DFT results

At the LAK level, NbRe (space group Pm-3m) (at 4 GPa) shows a calculated Eg of 0.0 eV. Measurements on NbRe (phase not stated) at ambient pressure find a band gap of 0 eV (a metal, no gap).